DD-RSH-CAM predicts that orthorhombic Cd3PbSe2Te2 [Amm2, no. 38] has a theoretical Eg of 1.67 eV.

r²SCAN-L gives rhombohedral HgMg6Se3Te4 [R3m, no. 160] a theoretical Eg of 1.16 eV.

DFT-HSE06 predicts that hexagonal AlCW2 [P6_3/mmc, no. 194] (-1.5% biaxial strain parallel to (10-10)) has a theoretical Eg of 0.00 eV.

r²SCAN+D3(BJ) predicts that montroydite (HgO) [Pnma, no. 62] (-2% biaxial strain parallel to (001)) has a theoretical Eg of 1.54 eV. When unstrained HgO (montroydite, Pnma) is measured, the band gap is 1.9 eV.